Computed values

Formula	Case	Method	Remark	Result
dissociation of adsorbed SiH<sub>4</sub> into SiH<sub>3</sub>* and H* on Si-terminated Mo<sub>3</sub>Si(110) bearing 3.0 CO per nm²	periodic surface cell of 1.35 square nanometres	rev-vdW-DF2	not checked against measurements	ΔE<sub>r</sub> (each adsorbed species calculated separately) 0.11 eV
F/Si(110) at a coverage of one F on every top-layer Si atom	etch step (*Si)SiF3 + H2O(g) → *SiH + SiF3(OH)(g) (H2O breaking the last Si-Si back bond; once the site has reacted with 2 F2), lateral cell size: 1.25 nm²	HSE06-D3(BJ)//r2SCAN+rVV10 with a ωB97M-V cluster correction	not checked against measurements; may include the relief of strain in an etched pit	ΔE (separated reactants → separated products) -2.25 eV; reaction energy ΔE<sub>r</sub> (free reactants to adsorbed products, desorption excluded) -2.63 eV; desorption energy of the gas-phase product 0.39 eV
H transfer from adsorbed NH<sub>3</sub> to adsorbed acac, giving Hacac* + NH<sub>2</sub>*, on Ir(100)	Hacac: acetylacetone (enol), acac: acetylacetonate	rev-vdW-DF2	not checked against measurements	ΔE<sub>r</sub> (each adsorbed species calculated separately) -0.23 eV
otherwise clean AlAs(110) surface	reaction C2H5* + H* → C2H6(g) (recombinative desorption) at two top atoms that face each other across a trough (Al-C2H5 and As-H), 1.36 nm² simulation cell	r2SCAN+rVV10	not checked against measurements	reaction energy to the separated products -0.42 eV; ΔE<sub>rxn</sub> (adsorbed products, before desorption) -0.70 eV; desorption energy of the gaseous product 0.29 eV